Computed values

Bi4Sb4S6TeSe5 (Pm)
functional: HSE06+D3(BJ)
remark: doubtful: it includes the strain energy of another functional's geometry
alloy formation enthalpy from the R3m parent compounds Bi2Sb2S3Te3 and Bi2Sb2S3Se3: 6.643 meV per atom

Bi2Sb2S3TeSe2 (Pm)
functional: HSE06+D3(BJ)
remark: doubtful: it includes the strain energy of another functional's geometry
alloy formation enthalpy from the R3m parent compounds Bi2Sb2S3Te3 and Bi2Sb2S3Se3: 4.149 meV per atom